First-principles data

According to r2SCAN, Sc4Fe3Ga16 (P4/mmm) has a Bader partial charge averaged over Sc sites of 1.47 e, a Bader partial charge averaged over Fe sites of -0.25 e and a Bader partial charge averaged over Ga sites of -0.32 e.